First-principles data

The (100) surface plane of LiZnPS4 (lithium zinc thiophosphate) in I-4 (t_film = 11.4 Å) was studied in GGA-PBE, where its conduction band minimum below the vacuum level equals 3.40 eV.